First-principles data

[HSE06 on r2SCAN geometries] a-InGaZnO (In:Ga:Zn = 1:1:2), O atom (bonded to 2 In and 2 Zn; 3.71 Å from the defect) at an O vacancy (charge +2; the missing O was bonded to 1 In and 3 Zn; nearest metals In at 2.1 Å, Zn at 2.3 Å, Zn at 2.5 Å, Zn at 2.8 Å and Ga at 3.4 Å) (remark: such values missed their lab check; a learned potential made the glass): ¹⁷O NMR quadrupolar coupling parameter C_Q = -3.08 MHz
[HSE06 on r2SCAN geometries] amorphous In-Ga-Zn oxide (In:Ga:Zn = 2:1:1), O atom (bonded to 3 In and 1 Zn at 1.95 to 2.24 Å), defect-free, quenched sample 6 (remark: such values missed their lab check; a learned potential made the glass): ¹⁷O NMR quadrupolar coupling parameter C_Q = -1.89 MHz
[r2SCAN with semicore states] amorphous gallium zinc oxide with an atomic Ga:Zn ratio of 1:1, O atom (bonded to 3 Ga at 1.84 to 1.89 Å), no defects, quench #2 (remark: such values missed their lab check; a learned potential made the glass): ¹⁷O NMR quadrupolar coupling parameter C_Q = 6.14 MHz
[LAK on r2SCAN geometries] InGaZnO4 (amorphous, quench rate = 3 K/ps), O atom (bonded to 1 In and 3 Zn; 2.89 Å from the defect) at an O vacancy holding one H (charge -1; as H on metal; the missing O was bonded to 1 Ga and 3 Zn; nearest metals Zn at 2.0 Å, Ga at 2.0 Å, In at 2.1 Å, Zn at 2.8 Å and Ga at 2.9 Å) (remark: such values missed their lab check; a learned potential made the glass; metals trap two of the electrons, and in HSE06 such forms are almost never as stable as charge +1): ¹⁷O NMR quadrupolar coupling parameter C_Q = 1.22 MHz
[r2SCAN with semicore states] a-InGaZnO (In:Ga:Zn = 3:1:1), O atom (bonded to 4 In at 2.13 to 2.39 Å), no defects, quench #4 (remark: such values missed their lab check; a learned potential made the glass): ¹⁷O NMR quadrupolar coupling parameter C_Q = 1.16 MHz
[r2SCAN with semicore states] amorphous In-Ga oxide (In:Ga = 1:5), O atom (bonded to 2 In and 2 Ga at 1.90 to 2.54 Å), defect-free, quenched sample 1 (remark: such values missed their lab check; a learned potential made the glass): ¹⁷O NMR quadrupolar coupling parameter C_Q = 3.99 MHz
[HSE06 on r2SCAN geometries] a-InGaZnO (In:Ga:Zn = 2:1:2), O atom (bonded to 1 In and 3 Zn; 3.29 Å from the defect) at interstitial H (charge +1; as a hydroxyl; nearest metals In at 2.5 Å, In at 2.7 Å, In at 2.8 Å, Zn at 2.8 Å and In at 2.9 Å) (remark: such values missed their lab check; a learned potential made the glass; includes a lasting rearrangement of the glass): ¹⁷O NMR quadrupolar coupling parameter C_Q = -3.52 MHz
[HSE06 on r2SCAN geometries] amorphous In-Ga-Zn oxide (In:Ga:Zn = 4:2:3), O atom (of a hydroxyl; neighbours Zn at 1.94 Å (which has 5 O), In at 2.11 Å (5 O); H at 1.017 Å; 1.02 Å from the defect) at interstitial H (charge +1; as a hydroxyl; nearest metals Zn at 2.3 Å, In at 2.4 Å, Ga at 2.5 Å, Zn at 2.7 Å and In at 3.0 Å) (remark: such values missed their lab check; a learned potential made the glass; includes a lasting rearrangement of the glass): ¹⁷O NMR quadrupolar coupling parameter C_Q = 4.58 MHz, quadrupolar asymmetry = 0.15
[DFT-r2SCAN] a-InGaZnO (In:Ga:Zn = 10:1:1), O atom (bonded to 3 In and 1 Zn at 2.11 to 2.18 Å), no defects, quench #1 (remark: such values missed their lab check; a learned potential made the glass): ¹⁷O NMR quadrupolar coupling parameter C_Q = 1.70 MHz, quadrupolar asymmetry = 0.69
[LAK on r2SCAN geometries] a-InGaZnO (In:Ga:Zn = 1:3:2), O atom (bonded to 1 In and 2 Ga; 3.25 Å from the defect) at an O vacancy (charge +2; the missing O was bonded to 2 In and 1 Ga; nearest metals Ga at 2.0 Å, Ga at 2.4 Å, In at 2.4 Å, In at 3.0 Å and Ga at 3.0 Å) (remark: such values missed their lab check; a learned potential made the glass; includes a lasting rearrangement of the glass): ¹⁷O NMR quadrupolar coupling parameter C_Q = 5.47 MHz
[DFT-r2SCAN] amorphous indium zinc oxide with an atomic In:Zn ratio of 1:2, O atom (bonded to 3 In and 1 Zn; 3.51 Å from the defect) at interstitial H (charge -1; as a hydroxyl; nearest metals Zn at 2.4 Å, Zn at 2.5 Å, In at 2.6 Å, In at 2.6 Å and In at 2.8 Å) (remark: such values missed their lab check; a learned potential made the glass; it may ionize in a larger cell; metals trap two of the electrons, and in HSE06 such forms are almost never as stable as charge +1; includes a lasting rearrangement of the glass): ¹⁷O NMR quadrupolar coupling parameter C_Q = 2.20 MHz, quadrupolar asymmetry = 0.60
[HSE06 on r2SCAN geometries] a-InGaZnO (In:Ga:Zn = 1:1:4), O atom (bonded to 2 Ga and 1 Zn; 2.72 Å from the defect) at interstitial H (charge -1; as a hydroxyl; nearest metals Zn at 2.4 Å, Zn at 2.5 Å, Ga at 2.5 Å, Ga at 2.8 Å and In at 3.2 Å) (remark: such values missed their lab check; a learned potential made the glass; it may ionize in a larger cell; metals trap two of the electrons, and in HSE06 such forms are almost never as stable as charge +1; includes a lasting rearrangement of the glass): ¹⁷O NMR quadrupolar coupling parameter C_Q = 5.83 MHz
[LAK on r2SCAN geometries] a-InGaZnO (In:Ga:Zn = 2:1:3), O atom (bonded to 2 In and 1 Ga; 2.87 Å from the defect) at an O vacancy holding one H (charge -1; as H on metal; the missing O was bonded to 1 In, 1 Ga and 2 Zn; nearest metals In at 1.9 Å, Ga at 1.9 Å, Zn at 2.4 Å, Zn at 2.4 Å and Zn at 3.4 Å) (remark: such values missed their lab check; a learned potential made the glass; it may ionize in a larger cell; metals trap two of the electrons, and in HSE06 such forms are almost never as stable as charge +1): ¹⁷O NMR quadrupolar coupling parameter C_Q = 4.10 MHz
[LAK on r2SCAN geometries] a-InGaZnO (In:Ga:Zn = 5:1:3), O atom (bonded to 2 In and 2 Zn at 2.01 to 2.15 Å), no defects, quench #3 (remark: such values missed their lab check; a learned potential made the glass): ¹⁷O NMR quadrupolar coupling parameter C_Q = -2.25 MHz
[LAK on r2SCAN geometries] amorphous indium gallium oxide with an atomic In:Ga ratio of 3:1, O atom (bonded to 3 In and 1 Ga; 3.20 Å from the defect) at an O vacancy (charge 0; the missing O was bonded to 3 In and 1 Ga; nearest metals Ga at 1.5 Å, In at 1.8 Å, In at 2.4 Å, In at 3.3 Å and Ga at 3.3 Å) (remark: such values missed their lab check; a learned potential made the glass): ¹⁷O NMR quadrupolar coupling parameter C_Q = 2.64 MHz
[r2SCAN with semicore states] amorphous indium zinc oxide with an atomic In:Zn ratio of 1:1, O atom (bonded to 2 In and 2 Zn at 1.91 to 2.28 Å), no defects, quench #2 (remark: such values missed their lab check; a learned potential made the glass): ¹⁷O NMR quadrupolar coupling parameter C_Q = -2.57 MHz
[DFT-r2SCAN] amorphous In-Ga-Zn oxide (In:Ga:Zn = 2:3:1), O atom (bonded to 3 Ga; 3.64 Å from the defect) at interstitial H (charge +1; as a hydroxyl; nearest metals Ga at 2.4 Å, In at 2.4 Å, Zn at 2.5 Å, Ga at 2.6 Å and Ga at 2.9 Å) (remark: such values missed their lab check; a learned potential made the glass): ¹⁷O NMR quadrupolar coupling parameter C_Q = 4.58 MHz, quadrupolar asymmetry = 0.45
[LAK on r2SCAN geometries] amorphous In-Ga-Zn oxide (In:Ga:Zn = 4:1:1), O atom (bonded to 3 In and 1 Ga; 3.51 Å from the defect) at an O vacancy (charge +2; the missing O was bonded to 3 In and 1 Zn; nearest metals In at 2.3 Å, In at 2.4 Å, In at 2.4 Å, Zn at 2.7 Å and Ga at 3.6 Å) (remark: such values missed their lab check; a learned potential made the glass; includes a lasting rearrangement of the glass; the sign means little, as η is near 1): ¹⁷O NMR quadrupolar coupling parameter C_Q = -2.09 MHz
[DFT-r2SCAN] a-InGaZnO (In:Ga:Zn = 1:3:6), O atom (bonded to 3 Zn; 3.06 Å from the defect) at interstitial H (charge -1; as H on metal; nearest metals Zn at 1.7 Å, In at 1.9 Å, Zn at 2.8 Å, Zn at 2.9 Å and Zn at 3.2 Å) (remark: such values missed their lab check; a learned potential made the glass; usually not the lowest form at this charge): ¹⁷O NMR quadrupolar coupling parameter C_Q = 4.65 MHz, quadrupolar asymmetry = 0.42
[DFT-r2SCAN] non-crystalline In2O3, O atom (bonded to 4 In at 2.15 to 2.34 Å), no defects, quench #1 (remark: such values missed their lab check; a learned potential made the glass): ¹⁷O NMR quadrupolar coupling parameter C_Q = 4.73 MHz, quadrupolar asymmetry = 0.46
[DFT-r2SCAN] a-InGaZnO (In:Ga:Zn = 1:2:1), O atom (bonded to 1 In, 1 Ga and 1 Zn; 2.67 Å from the defect) at an O vacancy holding one H (charge -1; as H on metal; the missing O was bonded to 1 In and 2 Ga; nearest metals Ga at 1.9 Å, In at 2.5 Å, Ga at 2.7 Å, In at 3.0 Å and In at 3.6 Å) (remark: such values missed their lab check; a learned potential made the glass; metals trap two of the electrons, and in HSE06 such forms are almost never as stable as charge +1; includes a lasting rearrangement of the glass): ¹⁷O NMR quadrupolar coupling parameter C_Q = 5.69 MHz, quadrupolar asymmetry = 0.35
[HSE06 on r2SCAN geometries] amorphous indium zinc oxide with an atomic In:Zn ratio of 1:3, O atom (bonded to 1 In and 3 Zn; to 4 Zn without the defect; 3.60 Å from the defect) at an O vacancy (charge +2; the missing O was bonded to 1 In and 3 Zn; nearest metals In at 2.1 Å, Zn at 2.3 Å, Zn at 2.7 Å, Zn at 3.1 Å and Zn at 3.2 Å) (remark: such values missed their lab check; a learned potential made the glass): ¹⁷O NMR quadrupolar coupling parameter C_Q = 3.90 MHz
[HSE06 on r2SCAN geometries] a-InGaZnO (In:Ga:Zn = 2:2:1), O atom (of a hydroxyl; neighbours Ga at 1.83 Å (which has 4 O), In at 2.16 Å (6 O); H at 1.004 Å; 1.0 Å from the defect) at interstitial H (charge +1; as a hydroxyl; nearest metals Ga at 2.3 Å, Ga at 2.5 Å, Ga at 2.6 Å, In at 2.7 Å and In at 3.5 Å) (remark: such values missed their lab check; a learned potential made the glass; includes a lasting rearrangement of the glass): ¹⁷O NMR quadrupolar coupling parameter C_Q = 5.61 MHz, quadrupolar asymmetry = 0.59
[DFT-r2SCAN] amorphous indium zinc oxide with an atomic In:Zn ratio of 2:1, O atom (bonded to 4 In at 2.11 to 2.22 Å), no defects, quench #2 (remark: such values missed their lab check; a learned potential made the glass): ¹⁷O NMR quadrupolar coupling parameter C_Q = -2.38 MHz, quadrupolar asymmetry = 0.58